Simulation summary

crystal & symmetry & system & functional & remark & result \\
\hline
bare Ru(0001) & - & C atom (bonded to 3 H and C) of intact adsorbed MeCHO, coverage 0.99 per nm² & RPBE ΔSCF on r2SCAN+rVV10 geometries & at best metastable, as a reacted form is lower & core-level C 1s binding energy (from the Fermi level, calibrated to one measured line) 284.56 eV \\
beta-silicon nitride & #176 & Si antisite on the N site paired with O in an interstitial position, charge 0, spin 1/2, on the N site with 3 Si at a mean 1.74 Å, about C1 symmetry, nucleus: N with 3 Si at 1.72 to 1.75 Å, 3.33 Å from the atom with the most spin & PBEsol on HSE06 geometries & this charge is never the stable one & isotropic ¹⁴N hyperfine coupling a 3.30 MHz; axial ¹⁴N hyperfine coupling b (A∥ = a + 2b) 1.21 MHz; quadrupole coupling eQVzz/h of ¹⁴N -2.11 MHz; net spin on the atom (in its Voronoi cell) 0.032 electrons \\
CCCHCHCCO* dissociation into CCHCHCC* and CO* on Mo(111) & - & - & RPBE//rev-vdW-DF2 & not checked against measurements & reaction energy (each species adsorbed separately) 0.43 eV \\
the reaction RuCl(CO)3* → RuCl(CO)2* + CO* on Al-terminated RuAl(100) & - & - & harmonic transition-state theory on RPBE//rev-vdW-DF2 & the saddle has no imaginary mode on a rigid slab & log10 of the forward rate constant in s⁻¹ (200 °C) 8.4; log10 of the forward rate constant in s⁻¹ (300 °C) 9.2; log10 of the forward rate constant in s⁻¹ (400 °C) 9.8; log10 of the backward rate constant in s⁻¹ (300 °C, per site at unit coverages) 3.3 \\
GaMe3 adsorbed on 4H-SiC(0001), with one OH on each top Si atom & - & molecular adsorbate, areal density 1.02 nm⁻² & rev-vdW-DF2//r2SCAN+rVV10 & not checked against measurements; an idealized termination & adsorption energy (negative if bound) -0.45 eV \\
an isolated pair of neutral Na and Zr atoms & - & lowest electronic state found, head-on collision, by centre-of-mass energy & scalar-relativistic ωB97M-V & not checked against measurements & distance of closest approach (at 1000 eV) 0.4839 Å; distance of closest approach (at 3000 eV) 0.3156 Å \\
B1-phase AlN with Mg occupying 16.7% and V occupying 8.33% of cation sites & - & σ = 0, single SQS configuration, Al₃₆Mg₈V₄N₄₈ & r2SCAN+rVV10 & - & mean Bader charge of Al 2.54 e; mean Bader charge of V 2.03 e; mean Bader charge of Mg 1.71 e; mean Bader charge of N -2.36 e \\
O-site N dopant in amorphous InGaZnO (In/Ga/Zn = 2/1/2) & - & charge 0, with N bonded to Ga at 1.85 Å, Zn at 1.93 Å, In at 2.12 Å & r²SCAN & a learned potential made the glass & Bader charge of that N -1.17 e \\
trimethylsilylated α-cristobalite SiO₂(101) (2.4 OSiMe3/nm², 2.4 OH/nm²) & - & F atom (in C4F6; bonded to C; F-C 1.38 Å; one of 3 alike) of reacted hexafluorobutadiene (turned into C5H3F6 (with CH3 from the slab, on Si)), θ = 0.61 nm⁻² & r2SCAN ΔSCF on r2SCAN+rVV10 geometries & not checked against measurements; one of several forms of this termination; other products may be lower & core-level F 1s binding-energy shift (relative to F bonded to C in gaseous C4F6, 1.31 Å from its heavy neighbour) -3.09 eV; initial-state part of the F 1s shift (relative to F bonded to C in gaseous C4F6, 1.31 Å from its heavy neighbour) -2.12 eV; final-state (screening) part of the F 1s shift (relative to F bonded to C in gaseous C4F6, 1.31 Å from its heavy neighbour) -0.97 eV \\
gaseous InMe2(OtBu)⁻ & - & doublet, anion of: (tert-butoxo)dimethylindium & ωB97X-D3(BJ) & - & Hirshfeld spin population on the tert-butoxo ligand 0.08 \\
gaseous Zn(acac)⁺ & - & singlet, cation of: (acetylacetonato)zinc & ωB97X-D3(BJ) & - & Hirshfeld charge on the Zn atom 0.92 e; Hirshfeld charge on the acetylacetonato ligand 0.08 e \\
electron-induced heterolytic cleavage YH₂(OH) → YH(OH)⁺ + H⁻ in the gas phase & - & - & B2GP-PLYP-D3(BJ)//ωB97X-D3(BJ) & not checked against measurements & thermochemical threshold energy at 0 K 8.29 eV \\
the gas-phase ligand exchange GeCl4 + Zn(C2H5)2 → GeCl3CH2CH3 + Zn(C2H5)Cl & - & - & CCSD(T)//ωB97X-D3(BJ) & not checked against measurements & reaction enthalpy at 298 K -124.7 kJ/mol \\
substitutional nitrogen impurity (N_O) in amorphous InGaZnO₄ & - & mean over 3 sites with 1 In + 2 Ga + 1 Zn around the replaced O & HSE & a learned potential made the glass; not checked against measurements, and a related check on crystals missed; the RPA puts such levels lower in energy & transition level below conduction band (+1/-1) 0.92 eV \\
wurtzite gallium nitride & #186 & Ga vacancy paired with H in an interstitial position, charge -1, spin 1/2, about C1 symmetry, nucleus: Ga with 4 N at 1.93 to 1.96 Å, 1.93 Å from the atom with the most spin & DD-PBE0 on HSE06 geometries & - & quadrupole coupling eQVzz/h of ⁶⁹Ga 13.5 MHz; net spin on the atom (in its Voronoi cell) -0.005 electrons \\
amorphous In-Ga-Zn oxide (In:Ga:Zn = 5:1:6) & - & O atom (bonded to 2 In and 1 Zn; 3.79 Å from the defect) at interstitial H (charge -1; as a hydroxyl; nearest metals Zn at 2.4 Å, Zn at 2.5 Å, Zn at 2.5 Å, Ga at 2.7 Å and In at 2.8 Å) & r²SCAN & not checked against measurements; a learned potential made the glass; it may ionize in a larger cell; metals trap two of the electrons, and in HSE06 such forms are almost never as stable as charge +1; includes a lasting rearrangement of the glass; without the cell's charged background, about 0.2 eV higher per unit of positive charge; with the core hole its sign may differ & initial-state O 1s binding-energy shift (relative to its element's mean in the defect-free film) -0.48 eV; initial-state O 1s binding-energy shift (relative to the same atom without the defect) -0.14 eV \\
Hf₀.₅Zr₀.₅O₂:Ge (Pca2₁, Ge on 6.25% of cation sites) & - & one Hf₁₅Zr₁₅Ge₂O₆₄ quasi-random supercell as a single-domain (001) film, equibiaxial strain of -3%, Voigt axes set with 1 on the long axis and 3 on the polarization vector counted from the fluorite structure & GGA-PBEsol & not checked against measurements; functionals disagree widely & piezoelectric constant e33 -0.47 C/m² \\
gas-phase reaction Al(CH3CH(CH2)CH3)2F → Al(CH3CH(CH2)CH3)(CH3)F + CH3CHCH2 & - & - & transition-state theory on ωB97M(2)//PBE0-D3(BJ) with Lindemann falloff & the same calculation in ωB97M-V missed its lab check on main-group rates & log10 of the rate constant in s⁻¹ (300 °C, in 100 Pa of N2) -1.8 \\
wz-ZnO with Mg on 25% of all cation sites, ordered into alternate cation layers along c & - & Zn₃₆Mg₁₂O₄₈ cell at its equilibrium lattice parameters & HSE & not checked against measurements & longitudinal sound speed along c at open circuit 6.74 km/s \\
the gas-phase dissociative ionization e⁻ + SiH3 → SiH2⁺ + H + 2 e⁻ & - & - & CCSD(T)//ωB97X-D3(BJ) & not checked against measurements & thermochemical threshold energy at 0 K 12.03 eV \\
gas-phase dissociative electron attachment e⁻ + AlMe2(CH2Ph) → AlMe(CH2Ph)⁻ + CH3 & - & - & r2SCAN-D4//ωB97X-D3(BJ) & not checked against measurements & thermochemical threshold energy at 0 K 2.17 eV \\
initially bare MgO(100), after replacing 5.7 O per nm² by 2 Br each & - & 1.41 nm² cell & r2SCAN+rVV10 & a rebuilt layer, which a real surface needn't reach & mean Bader charge (added Br bonded to 2 Mg) -0.84 e; mean Br-Mg bond length (added Br bonded to 2 Mg) 2.575 Å \\
one Ti atom on free-standing monolayer 1H-MoSe2 with a vacancy of one Mo and three of its Se neighbours (cut from the upper face) & - & - & r2SCAN+rVV10 & this method missed its lab check & binding energy (at its deepest site, against the free atom, positive if bound) 6.61 eV; energy relative to the free atom (at the transition state for passing through) -5.69 eV; energy relative to bulk Ti (at its deepest site) -1.73 eV; energy relative to bulk Ti (at the transition state for passing through) -0.81 eV; energy relative to an adatom on the pristine sheet (at its deepest site) -4.63 eV; energy relative to an adatom on the pristine sheet (at the transition state for passing through) -3.71 eV \\
amorphous In-Ga-Zn oxide (In:Ga:Zn = 1:3:6) & - & O atom (bonded to 1 In and 3 Zn; 3.06 Å from the defect) at interstitial H (charge -1; as a hydroxyl; nearest metals Zn at 2.5 Å, Zn at 2.6 Å, Zn at 2.7 Å, Ga at 2.8 Å and Ga at 2.8 Å) & HSE06 on r2SCAN geometries & such values missed their lab check; a learned potential made the glass; metals trap two of the electrons, and in HSE06 such forms are almost never as stable as charge +1 & quadrupole coupling C_Q of ¹⁷O -1.85 MHz \\
clean (110) facet of W & - & SiH2I2 adsorbed on a full inhibitor layer of butanethiol (bound by BuSH → C4H9* + S* + ½ H2; 2.7 per nm²), less one molecule per cell,, in-plane cell area 1.48 nm² & rev-vdW-DF2//r2SCAN+rVV10 & not checked against measurements & molecular adsorption energy (negative if bound) -2.90 eV \\
bare InP (110) substrate & - & C atom (in C2H6Ga; bonded to 3 H and Ga; one of 2 alike) of reacted GaMe3 (split into C2H6Ga (on P) and CH3 (on In)), θ = 0.68 nm⁻² & PBEsol ΔSCF on r2SCAN+rVV10 geometries & its lab check passed, but had no case like this; other products may be lower & core-level C 1s binding energy (from the vacuum level of the adsorbate-free surface, calibrated to one measured line) 288.87 eV \\
gas-phase dissociative electron attachment e⁻ + SeMe(SMe) → Se(SMe) + CH3⁻ & - & - & B2GP-PLYP-D3(BJ)//ωB97X-D3(BJ) & not checked against measurements & thermochemical threshold energy at 0 K 2.26 eV \\
second intermediate in the aqueous oxidation of the Si-Si bond of Si(OH)-Si at a corner of a ten-atom cage cut from silicon and capped with H, as on a (111) face (a cluster model of silicon) by H2O2 & - & 3 further explicit waters, etchant at 1 mol/L, multistep oxidation; at this point: adduct & B3LYP-D4/C-PCM & - & Si-Si distance (bond to the leaving group) 2.449 Å \\
ZrO₂:Ti (Pca2₁, Ti on 6.25% of cation sites) & - & (111) film, +3% biaxial strain, Zr₃₀Ti₂O₆₄ SQS cell, homogeneous polarization switching via the tetragonal phase & LDA & the same calculation in r2SCAN+rVV10 missed its lab check; the polar phase is strongly distorted; real films switch at far lower fields & intrinsic coercive field from the path's steepest slope (forward) 5.9 MV/cm; intrinsic coercive field from the path's steepest slope (backward) 4.4 MV/cm \\
ZrO₂ in the tetragonal P42/nmc structure with Ba replacing 3.12% of the cations, charge-balanced by vacancies on 1.56% of the O sites & - & polar-phase (111) in-plane lattice, ε_∥ = +3%, this phase in its lowest-energy epitaxial orientation, single quasirandom Zr₃₁BaO₆₃ supercell & LDA & not checked against measurements; the tetragonal cell is distorted, and is tetragonal only on average & mean optical permittivity 5.39 \\
a free-standing (112) film of 8 cation layers cut from tetragonal (P42/nmc) Hf0.5Zr0.5O2 & - & indexed on a 3.6 × 3.6 × 5.2 Å cell, Hf and Zr in alternate planes, with 2 H2O taken up on each face per 37 Å² cell & r2SCAN on r2SCAN+rVV10 geometries & not checked against measurements; it may have no barrier to the lower form; only metastable & energy relative to the bulk monoclinic (P21/c) phase and free H2O at 0 K 171.5 meV per cation \\
Ir & Fm-3m & free-standing 1.23 nm diameter [100] nanowire, 32 atoms per repeat, 300 K, current along the wire & PBEsol + non-self-consistent spin-orbit coupling on rescaled r2SCAN geometries & not checked against measurements & ballistic conductance 13.1 G₀; ballistic conductance per cross-sectional area 0.861 ×10¹⁵ S/m²; ratio to the bulk's ballistic conductance per area 0.442; ratio to the bulk's conductivity (at the same constant relaxation time) 0.148 \\